Simulation summary

Task: estimate the LDA result for the (001) surface of Pb5Se4Te in Immm (10.9 Å film) (remark: doubtful: it includes the strain energy of another functional's geometry).
Answer: surface energy 0.64 J/m²

Task: estimate the r2SCAN+SOC result for Ti2TaGe (110) in P4/mmm (11.7 Å thick film).
Answer: surface energy 1.92 J/m²